Computed values

OFR2 predicts that a (110)-oriented Sc₅As₄S surface in I4/m (d_slab = 12.0 Å) (remark: doubtful: it includes the strain energy of another functional's geometry) has a specific surface energy of 1.25 J/m².
HSE06 predicts that a (100)-oriented Ti₅Au₂Al surface in I4/mmm (d_slab = 10.0 Å) (remark: doubtful: it includes the strain energy of another functional's geometry) has a specific surface energy of 1.83 J/m².
PET-OMat-S (machine-learned potential) predicts that the (110) surface of ScZrSe in P4/nmm (10.7 Å film) has a specific surface energy of 0.87 J/m².
PBEsol predicts that a (11-20)-oriented Sc₃Zr surface in P-6m2 (d_slab = 4.9 Å) has a specific surface energy of 1.42 J/m².
EAM (force field) predicts that the (10-10) surface of TiCoAl in P63/mmc (10.8 Å film) has a specific surface energy of 1.64 J/m².
r²SCAN gives a (10-11)-oriented hexagonal TiB₂ surface (d_slab = 8.1 Å) a specific surface energy of 3.23 J/m².
r2SCAN+SOC predicts that a (100)-oriented BaIrPtGa₂ surface in P4/nmm (d_slab = 6.6 Å) has a specific surface energy of 1.04 J/m².
GAM predicts that a (11-20)-oriented BeHfSi surface in P6₃/mmc (d_slab = 9.2 Å) has a specific surface energy of 2.98 J/m².
PET-OMat-S (machine-learned potential) predicts that the (100) surface of TaNb2Si2 in P4/mbm (6.7 Å film) has a specific surface energy of 2.46 J/m².
EAM (force field) gives the (10-11) surface of Ta6Al7 in R-3m (4.4 Å film) a specific surface energy of 1.45 J/m².
HSE06 gives the (001) surface of Rh5NiIn6 in P2/m (6.8 Å film) (remark: doubtful: it includes the strain energy of another functional's geometry) a specific surface energy of 1.22 J/m².
PET-OMat-S (machine-learned potential) gives a (110)-oriented ScHfN₂ surface in P4/mmm (d_slab = 6.7 Å) a specific surface energy of 1.25 J/m².